r2SCAN+rVV10 on r2SCAN geometries run on interstitial Ga in amorphous SiBCN containing 8% H, most stable site in each amorphous cell, cell-averaged (remark: not checked against measurements; the glass is a bond-switching model; the guest binds to a flaw of the glass in some cells) finished: (+/0) charge transition level above the VBM = 1.38 eV
transition-state theory on optB88-vdW//r2SCAN+rVV10 run on clean tungsten (110) surface, bis(cyclopentadienyl)dimethylhafnium adsorbed on a full inhibitor layer of ethanol (bound by EtOH → C2H5O* + ½ H2; 6.7 per nm²), lateral cell area 1.48 nm², under 10 Pa of gas (remark: not checked against measurements; with estimated vibrations) finished: log10 θ_mol,eq (fractional, non-reactive) at 250 °C = -7.3
PBE0-D3(BJ)//ωB97X-D3(BJ) run on reaction SiF3I(g) + e⁻ → SiF2I⁺(g) + F⁻(g) + e⁻ (remark: not checked against measurements) finished: thermochemical threshold at 0 K = 11.46 eV
r2SCAN+rVV10 on rescaled rev-vdW-DF2 geometries run on I substituting for one Si atom at a depth of 3.3 Å in Ni/Si-terminated NiSi(010), indexed with b < a < c (remark: the same calculation in rev-vdW-DF2 missed its lab check on pure metals) finished: E_sub (I from HI(g) − ½H2(g), Si to Si(s)) = 3.79 eV, segregation energy relative to the equivalent site 5.0 Å below the surface (negative if this site is favored) = -0.08 eV
RPBE//rev-vdW-DF2 run on Mo(N(CH3)2)N adsorbed on Mo/N-terminated β-Mo2N(001) (remark: the same calculation in rev-vdW-DF2 missed its lab check) finished: E_f (vs. Mo(s), CH4(g), NH3(g), H2(g)) = 2.97 eV
r2SCAN-D4//ωB97X-D3(BJ) run on the gas-phase dissociative electron attachment e⁻ + AlH(vinyl) → AlH + C2H3⁻ (remark: not checked against measurements) finished: thermochemical threshold at 0 K = 1.99 eV
transition-state theory on rev-vdW-DF2//r2SCAN+rVV10 run on OH-covered Cu2O(100) (5.6 bridging OH per nm²), a model for native Cu oxide, reaction C4H12NOSi* + H2O → C4H13NOSi + OH* at a full inhibitor layer of bis(dimethylamino)dimethylsilane (bound by SiMe2(NMe2)2 + H* → SiC4H12N* + C2H7N; 1.4 per nm²), lateral cell area 1.43 nm², under 10 Pa of gas (remark: r2SCAN+rVV10 missed its lab check on layers' densities and losses; the saddle may be that of another motion) finished: log10 of the net rate per site in s⁻¹ at 150 °C, ignoring competing reactions = -9.1, log10 of the net rate per site in s⁻¹ at 250 °C, ignoring competing reactions = -7.0, log10 of the net rate per site in s⁻¹ at 350 °C, ignoring competing reactions = -5.6, log10 of the net rate per site in s⁻¹ at 450 °C, ignoring competing reactions = -4.5
DFT-r2SCAN run on Ni diffusion along the Σ5 (001) twist grain boundary in fcc Cu (remark: this method missed its lab check; may depend on the cell's width) finished: Ea along [310], with any defect formation energy included = 1.00 eV, Ea along [-130], with any defect formation energy included = 1.00 eV, activation energy difference relative to bulk diffusion, along the easiest direction = -1.28 eV, activation energy of the triple product sδD_gb minus that of bulk diffusion (easiest direction) = -1.27 eV
a collision-limit estimate on ωB97M(2)//PBE0-D3(BJ) run on gas-phase reaction AlH2(OH) → AlH2 + OH (remark: not checked against measurements) finished: common logarithm of an upper bound on the high-pressure-limit rate constant in s⁻¹ at 200 °C = -42.6, common logarithm of an upper bound on the high-pressure-limit rate constant in s⁻¹ at 300 °C = -32.1, common logarithm of an upper bound on the high-pressure-limit rate constant in s⁻¹ at 400 °C = -24.8
r2SCAN+rVV10 run on slab of Si(111) whose top-layer atoms are each capped with one H, etch step (*Si)GeHF2 + HF(g) + H2O(g) → *SiH + GeHF3(g) + H2O(g) (HF breaking the last Ge-Si back bond, with H2O as the proton's relay), 1.15 nm² supercell finished: dipole change Δμ per cell along the outward surface normal (TS minus starting surface) = 0.07 e Å, Hirshfeld (stockholder) charge of the reacting silicon atom in the activated complex = 0.01 e, Hirshfeld (stockholder) charge of the reacting germanium atom in the activated complex = 0.45 e, Hirshfeld (stockholder) charge of the reacting fluorine atom in the activated complex = -0.25 e, Hirshfeld (stockholder) charge of the reacting oxygen atom in the activated complex = -0.13 e, change in perpendicular dipole moment per cell from the starting surface to the end of the step (positive towards the vacuum, any evolved gas removed) = 0.28 e Å
r2SCAN+rVV10 run on atomic F adsorbed on InP(100)-(2×2), ending in P dimers with one H each, coverage 0.72 per nm² (remark: a bond of the surface opens) finished: total Bader charge summed over the adsorbate atoms, net of nuclear charge = -0.80 e, adsorption-induced vacuum level shift = 0.18 eV, adsorbate magnetic moment, Hirshfeld spin analysis, magnitude = 0.03 Bohr magnetons
r2SCAN+rVV10 run on a shorted capacitor of polar (Pca21) Hf0.5Zr0.5O2 (001) between Ti-ended TiN(111) electrodes, 8 cation planes thick, ordered alloy, rock-salt TiN strained to fit the film, abrupt single-domain model, polarization counted from cubic fluorite, polarized from bottom to top, with one O vacancy between cation planes 1 and 2 from the bottom, on a site that is threefold in the bulk, one per 79 Å², neutral cell, planes counted from the interface that the polarization points away from (remark: not checked against measurements; the film became distorted at an interface) finished: shift of the local bands in cation layer 1 caused by the defect, measured from the Fermi energy = 0.08 eV, shift of the local bands in cation layer 2 caused by the defect, measured from the Fermi energy = 0.06 eV, shift of the local bands in cation layer 3 caused by the defect, measured from the Fermi energy = 0.06 eV, shift of the local bands in cation layer 4 caused by the defect, measured from the Fermi energy = 0.03 eV, shift of the local bands in cation layer 5 caused by the defect, measured from the Fermi energy = 0.01 eV, shift of the local bands in cation layer 6 caused by the defect, measured from the Fermi energy = 0.00 eV
ωB97M-V/SMD//B3LYP-D4 run on the aqueous reaction SiHF(SiH3)2 + H2O2 → H2O + SiF(OH)(SiH3)2, undissociated molecules at 1 mol/L in pure water, no explicit solvent (remark: checked against only a few measurements) finished: free-energy change ΔG from reactants to products at 25 °C = -432.6 kJ/mol, electronic energy of reaction = -450.7 kJ/mol
LAK ΔSCF on r2SCAN geometries run on a-Al2O3 between two Mo(110) contacts (6.2 extra O/nm²), Al atom (bonded to 4 O at 1.77 to 1.79 Å; 3.2 Å into the amorphous Al2O3 from the electrode's outer plane) in a stack (remark: atoms' shifts narrowly missed their lab check; one small model of the interface; the stack has a lower, rebuilt form; the shift's zero is unsure by a few tenths of an eV; the frozen core made Al's shifts 12% off in test molecules) finished: ΔBE(Al 2p) vs. the mean in amorphous Al2O3 at 3–5.5 Å from the metal = 0.06 eV
RPBE//PBE0-D3(BJ) run on gas-phase reaction NbCl3 → NbCl2 + Cl (remark: not checked against measurements) finished: molar enthalpy of reaction at 298 K = 409.7 kJ/mol
scalar-relativistic r2SCAN run on isolated K⁰–I⁰ atom pair, lowest potential curve found, separated-atom asymptote set to zero (remark: not checked against measurements) finished: two-body interaction energy at 0.6 Å separation = 1024.9 eV, two-body interaction energy at 0.7 Å separation = 616.3 eV, two-body interaction energy at 0.8 Å separation = 396.5 eV, two-body interaction energy at 0.9 Å separation = 266.5 eV, two-body interaction energy at 1 Å separation = 184.3 eV, two-body interaction energy at 1.1 Å separation = 128.7 eV
transition-state theory on ωB97M-V//PBE0-D3(BJ) with Lindemann falloff run on gas-phase reaction Al(CH3CH(CH2)CH3)2(iPr-amd) → Al(CH3CH(CH2)CH3)(iPr-amd)(CH3) + CH3CHCH2, iPr-amd: N,N'-diisopropylacetamidinate (remark: this method missed its lab check on main-group rates) finished: log10 k (s⁻¹) at 300 °C in 100 Pa N2 = -8.8
DFT-r2SCAN run on a-InGaZnO4 at a low density of 4.75 g/cm³, O atom (bonded to 4 In at 2.06 to 2.57 Å), quenched sample no. 3, free of defects (remark: such values missed their lab check; a learned potential made the glass) finished: oxygen-17 quadrupolar coupling C_Q = 4.53 MHz, η (EFG) = 0.43
ωB97M-V/SMD//B3LYP-D4 run on aqueous cleavage of the B-N bond of B(NH2)(OH)-NHB(NH2)2 (a cluster model of boron nitride) by HF2⁻, plus 3 explicit H2O, etchant conc. 1 M, proceeding associatively (remark: this method missed its lab check; the change with temperature is unreliable) finished: Δ‡G at 80 °C (greatest increase from the reactants or any preceding local minimum) = 64.2 kJ/mol, log₁₀(k_TST/s⁻¹) per bond (80 °C, [etchant] = 1 M) = 3.4
RPBE at r2SCAN's lattice run on wurtzite beryllium oxide (space group P63mc), H in an interstitial position (H(i)), charge state +1, C_3v symmetry finished: d(H–O) at the defect = 0.964 Å, H···O distance from the defect H atom to the nearest acceptor it points toward = 2.131 Å
ωB97M-V/SMD//B3LYP-D4 with no outer waters run on aqueous conversion of [Sn(H3SiO4)(H2O)4]⁺ (roughly square pyramidal, singlet, ligand bound by 1 O, protonated at O ×3) to [Sn(H3SiO4)(H2O)3]⁺ (seesaw, singlet, ligand bound by 1 O, protonated at O ×3), balanced by liquid water; ligand, in any protonation state: silicate (remark: not checked against measurements) finished: change in standard Gibbs free energy at 25 °C = -11.9 kJ/mol
rev-vdW-DF2 run on CH2C adsorbed on Mo/Si-terminated tetragonal MoSi2(110) (remark: this method missed its lab check) finished: reaction energy of formation from gaseous CH4 and gaseous H2 = 1.50 eV
r2SCAN+rVV10 run on TaN(100) (cubic, clean, distorted), surface Ta atom (bonded to H and 5 N; 0.5 Å below the adsorbate-free surface's top heavy atom) beside reacted EtCOOH (split into C3H5O2 (on Ta) and H (on Ta)), adsorbate coverage of 0.65 per nm² (remark: the thin slab distorts; the surface is metastable, as it has a lower form; other products may be lower) finished: d(Ta–H) = 1.79 Å, minimum Ta–N bond length = 2.11 Å, largest bonded Ta–N distance = 2.35 Å
DFT-HSE06 run on near-interface Si dangling bond (back bonds: 2 Si, 1 O) in a HfO2/SiO2/Si(001) stack, 0.5 Å into the Si from interface 4, the lower (001) face of Si against SiO2, total charge 0, reaction: Si-H + HCl → Si-Cl + H2 (remark: one path at one site in one model; not checked against measurements) finished: energy of the initial state with respect to a lone neutral passivated site and a free HCl molecule = -0.16 eV, ETS − [E(neutral passivated site) + E(HCl, gas)] = 0.97 eV, final-state energy minus the summed energies of the separate neutral passivated site and gas-phase HCl molecule = -0.43 eV, ΔE_rxn (separated reactants → separated products) = -0.69 eV